Task: estimate the PBE0-D3(BJ)/SMD//B3LYP-D4 result for acidic Si–O hydrolysis (cluster: Si(OSiH₃)(OH)₂-OSiH₃, model for: SiO₂, etchant: aq. H₃O⁺) (1 M etchant, 2 more waters treated explicitly, associative channel) (remark: this method missed its lab check; the change with temperature is unreliable; probably too high, as the hydronium must stay beside the bond).
Answer: log₁₀(k_TST/s⁻¹) per bond (80 °C, [etchant] = 1 M) -1.4 and log₁₀(k_TST/s⁻¹) per bond (160 °C, [etchant] = 1 M) -0.4

Task: estimate the r2SCAN on r2SCAN+rVV10 geometries result for the reaction Si-O + NH3 → Si-NH2 + H-O of one molecule with one Si-O bond in amorphous Y2Si2O7 (at one 1.61 Å bond picked for a low transition state, with the attacked Si bonded to 4 O, and the leaving O to 1 Si and 2 Y at angles of 120° and 130° to the bond) (remark: barely checked against measurements; a learned potential made the glass; other bonds change too; probably about 0.2 eV too low, to judge by coupled cluster on molecules; the search is unsure in glasses with a metal; includes the molecule's move from another atom, where it may react more easily; the attacked bond doesn't fully break; a higher saddle may lie on the way).
Answer: transition-state energy above the molecule's lowest state beside the bond 1.48 eV

Task: estimate the ωB97M-V//ωB97X-D3(BJ) result for the gas-phase ion-pair formation e⁻ + ScCl₃(py) → ScCl₃⁻ + pyridine⁺ + e⁻ (py: pyridine) (remark: not checked against measurements).
Answer: thermochemical threshold at 0 K 8.91 eV

Q: What does PW6B95-D3(BJ)//ωB97X-D3(BJ) give for the gas-phase reaction Ru(dmpd)2 + Si(NH2)4 → Ru(dmpd)(NH2) + Si(NH2)3(CH(C(CH2)(CH3))2) (second reactant: a molecular model of an amino group; surface modeled: silicon nitride; dmpd: 2,4-dimethylpentadienyl) (remark: not checked against measurements; the saddle lies below the separated products; another of the model's groups binds in the highest saddle, which may lie too low; a lower saddle may exist)?
A: The activation enthalpy at 298 K relative to the separated reactants on the singlet surface is 173.9 kJ mol⁻¹.

Q: What does binary-encounter-Bethe (BEB) theory on Hartree-Fock orbitals with an ωB97M-V threshold give for gaseous SePhCl (name: chloro(phenyl)selenium) (remark: not checked against measurements)?
A: The ⟨σ_ion v⟩ for Maxwellian electrons at kT_e = 2 eV is 7.7e-16 m³/s, the ⟨σ_ion v⟩ for Maxwellian electrons at kT_e = 3 eV is 5.3e-15 m³/s, the ⟨σ_ion v⟩ for Maxwellian electrons at kT_e = 5 eV is 3e-14 m³/s and the ⟨σ_ion v⟩ for Maxwellian electrons at kT_e = 10 eV is 1.4e-13 m³/s.

Q: What does LAK on r2SCAN geometries give for an O atom (bonded to 1 In, 1 Ga and 2 Zn; 3.57 Å from the defect) at an O vacancy (charge +2; the missing O was bonded to 2 In and 2 Zn; nearest metals Zn at 2.3 Å, In at 2.3 Å, In at 2.3 Å, Zn at 2.8 Å and Zn at 3.2 Å) in amorphous In-Ga-Zn oxide (In:Ga:Zn = 1:1:2) (remark: such values missed their lab check; a learned potential made the glass)?
A: The ¹⁷O quadrupolar coupling constant C_Q is 3.74 MHz.

Task: estimate the harmonic transition-state theory on r2SCAN+rVV10//rev-vdW-DF2 result for the CCCHCCF* → CCCHCC* + F* step on a θ-CuAl₂(101) slab with mixed Al/Cu termination (remark: the same calculation in rev-vdW-DF2 missed its lab check on barriers).
Answer: log10(kf/s⁻¹) at 200 °C 7.6, log10(kf/s⁻¹) at 300 °C 8.5, log10(kf/s⁻¹) at 400 °C 9.1 and log10 of the reverse rate constant in s⁻¹ at 300 °C, per site at unit coverages -8.8

Task: estimate the B3LYP-D4/C-PCM result for the third transition state in the aqueous cleavage of the Si-O bond of Si(OH)F2-OH by HF with H3PO4 (3 further explicit waters, etchant at 1 mol/L, its parts already together, associative path; at this point: Si-O breaks) (remark: a structure keeps a stray imaginary mode).
Answer: Si–O distance to the leaving group 2.196 angstrom and imag. freq. (abs. value) 140 cm⁻¹

Task: estimate the HSE06 on r2SCAN geometries result for 4H-SiC (P63mc) with Mg on 6.25% of the C sites (3.0×10²¹ cm⁻³) (periodic array of neutral dopants, site beside 4 Si (quasi-cubic), at the undoped r2SCAN lattice, site symmetry 1, no spin-orbit coupling) (remark: not checked against measurements; the structure may be peculiar to so small a cell; another form is close in energy, and other methods may prefer it; the conduction band edge is ill-defined).
Answer: shift of the fourth-lowest sublevel of the split conduction band minimum upon doping 0.221 eV, weight in the spectral function of the fourth-lowest split conduction-band-edge level 13 %, shift on doping of the fifth-lowest level into which the conduction band edge splits 0.291 eV, spectral weight of the fifth-lowest level into which the conduction band edge splits 14 %, shift on doping of the sixth-lowest level into which the conduction band edge splits 0.531 eV and spectral weight of the sixth-lowest level into which the conduction band edge splits 9.0 %

Task: estimate the GGA-PBEsol result for the band of the Si-Si stretch of SiH3 bonded to Si (mixed with the motion of the slab's own bonds; one mode per cell) at the reacting site after the step Si2H6(g) → Si2H5* + H* (at the two atoms of one dimer (bare Si and bare Si)) on clean Si0.5Ge0.5(001)-2×1 (2.5 nm² cell) (remark: not checked against measurements; the product may have lower forms; rough, from few k-points).
Answer: infrared band strength per cell, summed over the two in-plane axes 0.4 km/mol

Q: What does r2SCAN-D4//ωB97X-D3(BJ) give for the reactant complex of the gas-phase silylation Cu(iPr-amd) + Si2Cl6 → Cu(SiCl3) + SiCl3N(C(CH3)(NCH(CH3)2))(CH(CH3)2) (singlet; iPr-amd: N,N'-diisopropylacetamidinate) (remark: not checked against measurements)?
A: The enthalpy change from the free reactants at 298 K is -139.1 kJ mol⁻¹.

Q: What does r2SCAN with half a core hole give for an O atom (of a hydroxyl; neighbours Zn at 1.94 Å (which has 4 O), In at 2.06 Å (5 O); H at 0.987 Å; 0.99 Å from the defect) at interstitial H (charge +1; as a hydroxyl; nearest metals Zn at 2.5 Å, In at 2.7 Å, Zn at 2.7 Å, In at 2.8 Å and In at 3.5 Å) in In-Ga-Zn oxide (amorphous, 2:1:2 metal atomic ratio) (1 eV smearing, energy calibration from the experimental ZnO peak position) (remark: such values missed their lab check; a learned potential made the glass; includes a lasting rearrangement of the glass)?
A: The photon energy at which the O K-edge absorption cross section first reaches 0.25 Mb is 533.34 eV, the O K-edge XAS intensity-weighted average energy (IWAE, 528–548 eV) is 540.08 eV, the 1st peak energy in O K-XANES (of 2 peaks) is 537.6 eV and the E_peak (O K-edge XAS, 2nd of 2 peaks) is 539.9 eV.